First-principles data

monoclinic Al2Ag4Sr3 (space group C2/m)
functional: r²SCAN
resistivity times mean free path along worst axis: 40.2 ×10⁻¹⁶ Ω m²

Zr4SbAs2P (space group P-6m2)
functional: r²SCAN
states at Fermi level with spin-orbit coupling: 0.28 per eV per atom

Bi2OS2 (space group Cmc21)
functional: r²SCAN
elastic constant (C44): 22.4 GPa
elastic constant (C55): 27.7 GPa
elastic constant (C66): 33.5 GPa

orthorhombic C5H4ClN3O2 (space group Pnma)
functional: r²SCAN+rVV10 shifted to the HSE06 gap
onset of direct absorption at 1 per μm: 3.52 eV
calculated onset above band gap: 0.12 eV
onset of direct absorption at 10 per μm: 3.52 eV
direct absorption at 589 nm: 0.00 per μm
efficiency of an ideal solar cell 0.5 μm thick by direct absorption: 1.1 %

hexagonal Sn2ZnAuCa2 (space group P-6m2)
functional: r²SCAN
wavelength (dip in reflectance): 690 nm
reflectance (dip in reflectance): 52 %

hexagonal Fe3Ta7B8 (space group P6/mmm)
functional: r²SCAN
permittivity at 633 nm (ε1): 2.0
permittivity at 633 nm (ε2): 21

orthorhombic Au6ZrSc (space group Pmm2)
functional: r²SCAN
permittivity at 633 nm (ε1): 1.1
permittivity at 633 nm (ε2): 16

trigonal PuPdNiO6 (space group P-31c)
functional: r²SCAN+U
electron mass (in the ab plane): 6.2 m_e
electron mass (along c): 50 m_e